crystal, symmetry, functional, remark, largest atomic moment [μB], magnetisation [T], size of the spin polarisation at Fermi level [%], lead of parallel spins over the best other order [meV per magnetic atom]
gadolinium nickel silicide (Gd2Ni3Si), R-3m, r2SCAN+rVV10, the magnetic order is undecided, 7.08, 0.00, 0.00, -2
Fe11Os5 intermetallic, P4/mmm, r2SCAN, -, 3.04, 1.90, 18, 27